First-principles data

With r2SCAN, we obtain for vanadium (V, which isn't a vacancy) on C's site in C in Fd-3m (charge +1) (remark: such values missed their lab check; one k-point can split like atoms by about 0.3 eV) a mean initial-state C 1s binding energy shift of 3 atoms at 1.8 Å from the defect centre, relative to the pristine crystal of 0.15 eV, a C 1s XPS binding energy shift from the pristine host (initial-state approximation, one atom 2.1 Å away from the defect center) of -0.25 eV, a mean initial-state C 1s binding energy shift of 3 atoms at 2.2 Å from the defect centre, relative to the pristine crystal of 1.58 eV, a mean initial-state C 1s binding energy shift of 3 atoms at 2.5 Å from the defect centre, relative to the pristine crystal of 1.42 eV, a mean initial-state C 1s binding energy shift of 5 atoms at 2.7 Å from the defect centre, relative to the pristine crystal of 0.86 eV and a mean initial-state C 1s binding energy shift of 2 atoms at 3.6 Å from the defect centre, relative to the pristine crystal of 1.01 eV.

Calculations on a free-standing 1.07 nm thick (11-20) film of Al3Ir in P63/mmc (5 atomic layers, 300 K, current along [1-100]) with PBEsol on rescaled r2SCAN geometries (remark: not checked against measurements) yield a ballistic conductance per unit width of 6.22 G₀/nm, a ballistic electrical conductance divided by cross-section area of 0.451 ×10¹⁵ S/m², a ballistic conductance per area normalized to the bulk value of 1.71 and a conductivity relative to bulk at the same constant relaxation time of 1.68.

Calculations on an unsupported nanowire of diameter 0.44 nm with its axis along [110], made of Mo₃Al in Pm3̄n, cubic (wire stoichiometry Al₂Mo₅, 7 atoms in the 1D unit cell) with r2SCAN (remark: magnetic here, unlike the bulk, perhaps spuriously; functionals differ widely on its moments) yield a largest local magnetic moment on any atom of 1.23 Bohr magnetons, a minimum local magnetic moment (negative if antiparallel to the largest) of -1.15 Bohr magnetons and a Σμ_i over all atoms in the 7-atom cell of 0.17 Bohr magnetons.

With r2SCAN, we obtain for a Zn atom (bonded to 4 O; 3.34 Å from the defect) at interstitial H (charge -1; as H on metal; nearest metals Ga at 1.5 Å, Ga at 2.7 Å, Ga at 2.8 Å, Ga at 3.2 Å and Zn at 3.3 Å) in low-density non-crystalline InGaZnO₄ (mass density 5.53 g/cm³) (remark: such values missed their lab check; a learned potential made the glass; usually not the lowest form at this charge; includes a lasting rearrangement of the glass) a C_Q (e²qQ/h) of ⁶⁷Zn of -20.1 MHz and a quadrupolar asymmetry parameter ηQ of 0.82.

With r2SCAN, we obtain for a Mo interstitial (Moᵢ) in V₂N in P3̄1m, trigonal a net Bader charge of molybdenum of -0.89 e, a Mo site moment, m(Mo) of 0 Bohr magnetons, a relaxation volume ΔV_rel of 19.2 Å^3 and a shortest Mo-V interatomic distance of 2.10 angstrom.

With LAK on r2SCAN geometries, we obtain for an O atom (bonded to 1 Ga and 3 Zn; 3.06 Å from the defect) at an O vacancy (charge +2; the missing O was bonded to 1 Ga and 2 Zn; nearest metals Zn at 1.7 Å, Ga at 2.6 Å, Zn at 3.1 Å, Zn at 3.2 Å and Ga at 3.3 Å) in amorphous Ga-Zn oxide (Ga:Zn = 1:2) (remark: such values missed their lab check; a learned potential made the glass; the sign means little, as η is near 1) an electric quadrupole coupling constant C_Q of the O-17 nucleus of -2.25 MHz.

Calculations on substitutional Al on the La site (Al(La)) in A-type La₂O₃ (charge -1, spin 1/2, about Cs symmetry, nucleus: La with 7 O at 2.35 to 2.70 Å, 8.62 Å from the atom with the most spin) with HSE06 (remark: hardly checked against measurements for such a metal; the cell is far too small for this state; the orbital term is left out, and may be large; the isotropic part lacks core polarization) yield an isotropic hyperfine constant a_iso of ¹³⁹La of 13.6 MHz and a ¹³⁹La dipolar hyperfine term A_dip (A∥ = A_iso + 2A_dip) of -0.26 MHz.

Calculations on the aqueous cleavage of the Si-N bond of SiF3-NHSiH3 (a cluster model of silicon nitride) by H3PO4 (4 further explicit waters, etchant at 1 mol/L, an alternative to the lowest path found, associative path) with LC-ωPBE-D3(BJ)/SMD//B3LYP-D4 (remark: this method missed its lab check; rough, as a constrained structure stands in for a saddle; ωB97M-V's Si-N barriers are far below those from measured etch rates) yield a maximum Gibbs energy rise from the reactants or any minimum to a later transition state at 25 °C of 65.6 kJ/mol.

Calculations on the reaction 3 WOF4(g) + 3/2 (CH3)2NNH2(g) → W(s) + 2 WF6(g) + 3 CO(g) + 6 H2(g) + 3/2 N2(g) with ωB97M-V with measured sublimation enthalpies (remark: this method missed its lab check) yield a ΔrH(298 K) of 3.41 eV.

With RPBE on rescaled r2SCAN geometries, we obtain for a free-standing 0.22 nm thick (110) film of Os2Al3 in I4/mmm (1 atomic layer, 300 K, current along [1-10]) (remark: not checked against measurements) a ballistic conductance per unit width of 3.34 G₀/nm, a ballistic electrical conductance divided by cross-section area of 1.16 ×10¹⁵ S/m², a ballistic conductance per area normalized to the bulk value of 2.09, a conductivity relative to bulk at the same constant relaxation time of 2.30 and a relative contribution of the majority spin channel to the total ballistic conductance of 43 %.

With rev-vdW-DF2, we obtain for a single Hf atom adsorbed on the bare (001) surface of W₂N in the tetragonal β-Mo₂N structure (remark: the adatom is metastable, as it's lower once it enters or rearranges the surface; the surface is metastable, as it has a lower form) a nearest-neighbor N distance at the lowest-energy site of 2.04 angstrom, a zad − z_top(clean) at the lowest-energy site of 1.64 angstrom, a Bader charge at the most stable site of 0.87 e and an abs(μ_spin) on the adatom (Hirshfeld, lowest site) of 0.00 Bohr magnetons.

Calculations on a single Zn atom adsorbed on Au(111) with r2SCAN+rVV10 yield an energy change on exchange with a surface atom of -0.023 eV.